Computed values

formula	symmetry	case	functional	electric quadrupole interaction constant eQV_zz/h of O-17 [MHz]	atomic spin population (Voronoi partitioning) [electrons]
sapphire (aluminum oxide)	-	(Si_Al–Cl_O) defect complex, charge -1, spin 1/2, about C1 symmetry, nucleus: O with 4 Al at 1.87 to 1.98 Å, 2.72 Å from the atom with the most spin	r2SCAN on HSE06 geometries	2.52	0.020
monoclinic HfO2	P21/c	N on O's site next to interstitial Cu, charge +1, spin 1/2, on the O site with 3 Hf at a mean 2.08 Å, about C1 symmetry, nucleus: O with 1 Cu at 1.94 Å and 3 Hf at 2.13 to 2.19 Å, 1.94 Å from the atom with the most spin	r2SCAN on HSE06 geometries	-2.94	0.065